DFT results

When the etch step (*Si)GeHCl2 + H2O(g) → *SiH + GeHCl2(OH)(g) (H2O breaking the last Ge-Si back bond) on Si(111) with a single hydrogen atom chemisorbed on each first-layer silicon atom (simulation cell of 1.15 nm²) is calculated with HSE06-D3(BJ)//r²SCAN+rVV10 (remark: its k-points omit Γ, so the gap may be too wide), the calculated gap between the highest occupied and lowest unoccupied levels of the thin slab before reaction, including surface states is 1.85 eV, the slab HOMO energy vs. vacuum before the reaction step is -5.78 eV, the E_LUMO − E_vac of the slab before reaction is -3.93 eV, the calculated Eg of the thin slab at the TS, surface states included is 1.85 eV, the calculated electronic band gap of the thin slab model at the end of the step, including surface states, with any evolved gas removed is 1.85 eV and the top of the slab's occupied states relative to vacuum at the end of the step, with any evolved gas removed is -5.31 eV.
When the etch step (*O)2SiCl2 + Cl2(g) → (*O)SiCl3 + *OCl (Cl2 breaking the Si-O back bond) on hydroxylated α-quartz SiO₂(0001) (9.7 geminal silanols/nm²) (simulation cell of 1.44 nm²) is calculated with HSE06-D3(BJ)//r²SCAN+rVV10, the calculated gap between the highest occupied and lowest unoccupied levels of the thin slab before reaction, including surface states is 7.43 eV, the slab HOMO energy vs. vacuum before the reaction step is -9.07 eV, the E_LUMO − E_vac of the slab before reaction is -1.65 eV and the calculated thin-slab energy gap with the products still on the surface, taking surface states into account is 5.80 eV.
When the etch step (*N)2(*NH)SiCl + HF(g) → (*N)2(*NH)SiF + HCl(g) (HF replacing Cl) on Cl/NH-terminated β-Si₃N₄(0001) (6.0 Cl/nm², 6.0 NH/nm²) (simulation cell of 1.50 nm²) is calculated with HSE06-D3(BJ)//r²SCAN+rVV10 (remark: one edge is a state of the slab's back), the calculated gap between the highest occupied and lowest unoccupied levels of the thin slab before reaction, including surface states is 4.97 eV, the slab HOMO energy vs. vacuum before the reaction step is -7.06 eV, the E_LUMO − E_vac of the slab before reaction is -2.09 eV, the calculated Eg of the thin slab at the TS, surface states included is 4.11 eV, the calculated electronic band gap of the thin slab model at the end of the step, including surface states, with any evolved gas removed is 4.97 eV and the top of the slab's occupied states relative to vacuum at the end of the step, with any evolved gas removed is -7.06 eV.